Simulation summary

Within DFT (r2SCAN), Cu5As (Cmmm, orthorhombic) is found to have a Debye temperature from elastic constants of 327.9 K.
Within DFT (PBEsol), La2PtAgZn4 (Amm2, orthorhombic) is found to have a Debye temperature from elastic constants of 224.9 K.
Within DFT (PBEsol), Li2CdSnSeSTe2 (Cm, monoclinic) is found to have a Debye temperature from elastic constants of 179.2 K.
TaWMo2C4 (P2/m) was studied in DFT (PBEsol), where its Debye temperature from elastic constants equals 607.4 K.
Within DFT (PBEsol), Rb2BaCd2O4 (C2/m) is found to have a Debye temperature from elastic constants of 241.9 K.
Rb2AgCuTe2 (P-6m2) was studied in DFT (PBEsol), where its Debye temperature from elastic constants equals 188.1 K.
CaRu2P2 (I4/mmm, tetragonal) was studied in DFT (PBEsol), where its Debye temperature from elastic constants equals 495.2 K.
CaLaCu (Cmcm) was studied in DFT (PBEsol), where its Debye temperature from elastic constants equals 172.5 K.